DFT-r2SCAN gives a (001) slab of orthorhombic AlMnZr (Cmcm) a surface energy of 1.82 J/m2.